- amorphous SiO2 with 1.4 free OH per nm², etch step (*O)2SiF2 + HF(g) + HF(g) → (*O)SiF3 + *OH + HF(g) (HF breaking the Si-O back bond, with a second HF as the proton's relay; once the site has reacted with 1 HF), at the Si that starts bonded to F at 1.58, F at 1.58, O at 1.59 and O at 1.60 Å, whose 1.60 Å bond breaks, 1.45 nm² cell: r2SCAN+rVV10 (remark: one patch of a glass that a learned potential made; one site of one small amorphous model; the surface is metastable, as it has a lower form) Si-F distance at the transition state (a bond that the reaction forms) 1.89 Å, F-H distance at the transition state (a bond that the reaction forms) 1.15 Å, O-H distance at the transition state (a bond that the reaction forms) 1.23 Å, F-H distance at the transition state (a bond that the reaction breaks, shorter of two) 1.12 Å, F-H distance at the transition state (a bond that the reaction breaks, longer of two) 1.14 Å, silicon–oxygen separation in the transition state for the bond that breaks 1.71 angstrom
- Si(100)-(2×1) passivated with one F per dimer atom (two per dimer), etch step (*Si)SiF3 + HF(g) → *SiH + SiF4(g) (HF breaking the last Si-Si back bond; once the site has reacted with 2 F2), 1.18 nm² cell: r2SCAN+rVV10 r(Si-F) at the TS, bond formed 1.83 angstrom, r(Si-H) at the TS, bond formed 1.93 angstrom, fluorine-hydrogen distance in the transition-state geometry, for the bond that breaks 1.09 angstrom, Si-Si interatomic distance at the saddle point, a bond the reaction breaks 2.68 angstrom, ω_imag at the TS, lower bound on its absolute value 719 cm-1